DFT results

## copper gold silicide (Cu55Au4Si7) [P-1]
r2SCAN meta-GGA results
net magnetic moment μ: 0.00 μB per atom

## Ca2SiSe4 [Pnma]
an estimate of Ce³⁺'s light (r2SCAN+U ΔSCF and a learned potential's force constants, scaled to measurement) results
estimated Eem (Ce³⁺, 5d→4f): 2.22 eV

## lanthanum hafnium oxide (La2HfO5) [Pnma], O-site vacancy
the study of a defect (r2SCAN, against HSE06's band edges) results
O vacancy formation energy under O-poor conditions with the Fermi level at mid-gap: -2.26 eV

## strontium lanthanum hafnium nitride (SrLaHf2N4) [R-3m], (01-18) surface plane
r2SCAN meta-GGA results
work function: 1.65 eV